Formula, Symmetry, Case, Functional, Remark, Result
OH-terminated amorphous Al2O3 (7.2 OH nm⁻²), -, "reaction O-[C3H9Si]* + GaMe3 → O-GaMe2* + [C3H9Si]Me (GaMe3 = trimethylgallium) at a full inhibitor layer of (dimethylamino)trimethylsilane (bound by SiMe3(NMe2) + H* → SiC3H9* + C2H7N; 2.7 per nm²), less one molecule per cell,, 1.11 nm² cell, gas at 10 Pa", transition-state theory on optB88-vdW//r2SCAN+rVV10, not checked against measurements; an unconfirmed saddle; one patch of a glass that a learned potential made; the slab has a lower form; with estimated vibrations, log10(k/s⁻¹) from the adsorbed state at 250 °C -9.1
gas-phase reaction Mn(thd)2 → Mn(thd) + thd, -, "thd: 2,2,6,6-tetramethyl-3,5-heptanedionato", ωB97M(2)//PBE0-D3(BJ), not checked against measurements, enthalpy of bond dissociation at 298 K 448.9 kJ/mol
gas-phase dissociation FeCpEt(CO) → FeCp(CO) + C2H5, -, -, ωB97M-V//ωB97X-D3(BJ), not checked against measurements; the double hybrid and the other functionals disagree; a ground state's spin is unsure, D_0 1.69 eV
gas-phase dissociation In(hfac)⁻ → In⁻ + hfac, -, hfac: hexafluoroacetylacetonato, ωB97M-V//ωB97X-D3(BJ), not checked against measurements; an atom's spin-orbit lowering may be too small, ΔE of dissociation at 0 K 5.56 eV
SiO2(101) surface (α-cristobalite) bearing 4.9 OH/nm² as single silanols, -, "reaction O-Mo(NtBu)2(NMe2)* + H2O + H2O → O-Mo(NtBu)2(OH)* + HNMe2 + H2O (co-reactant's ligand exchange; following O-H* + Mo(NtBu)2(NMe2)2 → O-Mo(NtBu)2(NMe2)* + HNMe2; the grafted Mo is bonded to one O of the surface), 1.63 nm² cell", r2SCAN+rVV10, -, "ν_i(TS), lower bound 540 1/cm"
wurtzite GaN with 25% Zn and 25% Ti on the cation sublattice, -, "stress-free, one quasi-random Ga24Zn12Ti12N48 cell", r2SCAN+rVV10, -, "mean Ga charge state from Bader partitioning, positive for electron loss 1.66 e; mean Zn charge state from Bader partitioning, positive for electron loss 1.13 e; mean Ti charge state from Bader partitioning, positive for electron loss 2.03 e; mean N charge state from Bader partitioning, positive for electron loss -1.62 e"
amorphous Si2N2O, -, "reaction Si-N + HF → Si-F + H-N of one molecule with one Si-N bond, at one 1.75 Å bond picked as typical, with the attacked Si bonded to 2 O and 2 N, and the leaving N to 3 Si at angles of 131° and 132° to the bond", PBE0-D3(BJ) on r2SCAN+rVV10 geometries, the same calculation in r2SCAN+rVV10 missed its lab check on reaction energies; a learned potential made the glass, ΔE_r with respect to the isolated gas molecule and the empty glass host (exothermic if < 0) 0.00 eV
"Si(111), with one CH3 on each top Si atom", -, "etch step (*Si)3Si(CH3) + H2O(g) + H2O(g) → (*Si)3Si(OH) + CH4(g) + H2O(g) (H2O replacing CH3, with a second H2O as the proton's relay), 1.15 nm² cell", r2SCAN+rVV10, this method missed its lab check on barriers, "E_a (from the adsorbed state) 3.22 eV; transition-state energy minus the sum of the isolated reactant energies 2.71 eV; backward activation energy E_a,b (adsorbed products as reference) 4.07 eV"
Pca2_1 Hf0.5Zr0.5O2 (111) slab in vacuum (5 cation layers), -, "polar axis c, Hf and Zr in alternate planes, at +1.5% biaxial strain, bare", r2SCAN+rVV10, not checked against measurements, interlayer spacing between cation layers 1 and 2 (numbered from the positively polarized surface) 2.867 Å; interlayer spacing between cation layers 2 and 3 (numbered from the positively polarized surface) 2.922 Å; interlayer spacing between cation layers 3 and 4 (numbered from the positively polarized surface) 2.909 Å; interlayer spacing between cation layers 4 and 5 (numbered from the positively polarized surface) 2.896 Å
gaseous Ru(NH2)2, -, name: diamidoruthenium, CCSD(T)//ωB97X-D3(BJ), not checked against measurements; a ground state's spin is unsure; a structure keeps a stray imaginary mode, adiabatic EA 1.31 eV
a parallel bilayer of H-MoTe2 in AbA BcB stacking, -, "at +4% biaxial strain, sites lettered from the bottom, anions in capitals", r2SCAN+rVV10, not checked against measurements, E_VBM(Γ) − E_vac (top side) -4.860 eV; layer 1 contribution to the VBM (layers counted from the bottom) 46 %; layer 2 contribution to the VBM (layers counted from the bottom) 54 %; energy of the conduction band bottom at K with the top-side vacuum level set to zero -4.459 eV; proportion of the conduction-band-edge state localised in layer 1 from the bottom 100 %; proportion of the conduction-band-edge state localised in layer 2 from the bottom 0.00 %
dissociation of adsorbed MoOCl4 into adsorbed MoOCl3 and Cl on CH3-precovered Mo(110) (7.1 CH3 per nm²), -, 1.12 nm² cell, optB88-vdW//rev-vdW-DF2, "the same calculation in rev-vdW-DF2 missed its lab check on clean surfaces' barriers; the barrier may be too high, as the path starts above the reactants' lowest state; the layer rearranges into a higher form than its reference, and a lower one may exist", transition-state energy relative to the gas-phase reactant -2.11 eV
PtF5 (platinum fluoride), "P21/c, monoclinic", -, rev-vdW-DF2, not checked against measurements; open d shells are described poorly without a U, "free energy of formation at 200 °C from solid platinum and F2 gas at 1 bar, with harmonic phonons -0.889 eV/atom; free energy of formation at 300 °C from solid platinum and F2 gas at 1 bar, with harmonic phonons -0.824 eV/atom; free energy of formation at 400 °C from solid platinum and F2 gas at 1 bar, with harmonic phonons -0.760 eV/atom"
HfSiO4, I41/amd, "vacancy of O, charge -3, spin 1/2, about Cs symmetry, nucleus: Si with 3 O at 1.77 to 1.78 Å and 1 Hf at 2.53 Å, 2.53 Å from the atom with the most spin", DD-PBE0 on HSE06 geometries, the state is in doubt, Voronoi atomic spin population ρ 0.227 electrons
"GeH(GeH3)2-GeH3 + CH3COOOH reaction (aqueous Ge-Ge oxidation, cluster model of Ge)", -, "3 further explicit waters, etchant at 1 mol/L, one-step oxidation", r2SCAN-D4/SMD//B3LYP-D4, "this method missed its lab check; B3LYP-D4 and ωB97M-V disagree, so the saddle may be misplaced; ωB97M-V's barriers for Ge and SiGe are far above those from measured etch rates", maximum Gibbs energy rise from the reactants or any minimum to a later transition state at 25 °C 90.3 kJ/mol; log10 of the reaction rate per bond in 1/s from the Eyring equation at 25 °C with 1 M etchant -3.0
gas-phase ligand exchange Nb((CH3)3CN)(N(CH3)2)3 + Al(CH3)3 → Nb((CH3)3CN)(N(CH3)2)2(CH3) + Al(N(CH3)2)(CH3)2, -, -, collision-limit rate theory on PBE0-D3(BJ)//ωB97X-D3(BJ), "not checked against measurements; no saddle was found, and the real rate may be far lower; the pair may be trapped as a complex", common logarithm of an upper bound on the second-order rate coefficient in cm³ molecule⁻¹ s⁻¹ at 100 °C in the infinite-pressure limit -9.7; common logarithm of an upper bound on the second-order rate coefficient in cm³ molecule⁻¹ s⁻¹ at 200 °C in the infinite-pressure limit -9.6; common logarithm of an upper bound on the second-order rate coefficient in cm³ molecule⁻¹ s⁻¹ at 300 °C in the infinite-pressure limit -9.5; common logarithm of an upper bound on the second-order rate coefficient in cm³ molecule⁻¹ s⁻¹ at 400 °C in the infinite-pressure limit -9.5
clean ruthenium (0001) surface, -, "reaction Hf(NEtMe)4 → Hf(NEtMe)3* + NEtMe* (Hf(NEtMe)4 = tetrakis(ethylmethylamido)hafnium) at a full inhibitor layer of bis(dimethylamino)dimethylsilane (bound by SiMe2(NMe2)2 → SiC6H17N2* + ½ H2; 1.9 per nm²), 1.57 nm² cell, gas at 10 Pa", transition-state theory on rev-vdW-DF2//r2SCAN+rVV10, "not checked against measurements; a product has no bond to the surface, and might desorb; an unconfirmed saddle; other bonds change too; the inhibitors move aside, over an unknown barrier; the product can fall back, so it assumes a further step that takes 1 s; with estimated vibrations", "log10 of the site-normalized net reaction rate in s⁻¹ at 150 °C, with competing channels neglected -37.5; log10 of the site-normalized net reaction rate in s⁻¹ at 250 °C, with competing channels neglected -32.6; log10 of the site-normalized net reaction rate in s⁻¹ at 350 °C, with competing channels neglected -30.6"
reaction NiCp(NO)* → Ni(cyclo[CCHCHCHCH])(NO)* + H* on Ni(111), -, -, optB88-vdW//rev-vdW-DF2, this method puts whole depositions too far uphill; a ligand is bound by another atom than usual, ΔE of reaction with adsorbates at infinite separation -0.40 eV
gaseous Hf(OMe)2, -, name: dimethoxohafnium, ωB97X-D3(BJ), -, zero point energy (ZPE) 2.264 eV
OH on S's site in free-standing monolayer 1T-HfS2, -, -, rev-vdW-DF2, depends on the cell's size; such values missed their lab check, acceptor ionization energy (0/−1) 1.54 eV; charge-state transition level (0/−1) under the CBM -0.32 eV; ε(0/-1) vs. vacuum -4.98 eV
peroxide defect formed by hole self-trapping (charge state +2) in a-InGaZnO4, -, "on atoms within a few Å of an O site at the top of the valence band, originally bonded to Zn at 1.97 Å, Ga at 1.99 Å, In at 2.13 Å, Zn at 2.16 Å", HISS, "a learned potential made the glass; not checked against measurements, and a related check on crystals missed; a single hole may be bound too weakly; one site in one model", U_eff -1.61 eV
W(CH2)/W(110), -, -, rev-vdW-DF2, -, net charge of the adsorbed species by Bader analysis -0.76 e; adsorption-induced work function shift Δφ for a surface area of 1.14 nm² per adsorbate -0.58 eV; top harmonic vibrational frequency of the adsorbed species 2922 1/cm
beta-Ga2O3, "C2/m, monoclinic", "O-Si pair (O_i–Si_Ga), charge 0, spin 1/2, on the Ga site with 4 O at a mean 1.84 Å, about C1 symmetry, nucleus: Ga with 6 O at 1.93 to 2.12 Å, 2.6 Å from the atom with the most spin", PBEsol on HSE06 geometries, this charge is never the stable one; the isotropic part lacks core polarization, ⁶⁹Ga isotropic hyperfine coupling -14.9 MHz; ⁶⁹Ga anisotropic hyperfine parameter b (A∥ = a + 2b) -0.29 MHz
perovskite-structured SrTiO3 with 1 vacancy on the Ti sublattice and 2 on the O sublattice per 4 f.u., -, "lowest arrangement found, stress-free, space group Cm, pseudocubic axes a ≤ b ≤ c, single domain at 0 K and fixed strain", LDA, "the same calculation in r2SCAN+rVV10 missed its lab check; functionals disagree on whether it's polar; the cell is polar, so this may be a frozen ferroelectric's response; omits the quantum motion that keeps real SrTiO3 non-polar", minimum eigenvalue of the total (electronic + ionic) dielectric tensor 20.7; intermediate principal static dielectric constant 30.0; static dielectric constant ε_s (largest principal component) 126